- RbLi2BrCl2 (#71): HSE06 atomic volume 24.8 A^3/atom
- Ca2Pd2SnGe3 (#8): r2SCAN atomic volume 20.2 A^3/atom
- Sc4Au2AgGa (#166): PBEsol atomic volume 18.9 A^3/atom
- YGaO3 (#167): SevenNet-0 (machine-learned potential) atomic volume 11.4 A^3/atom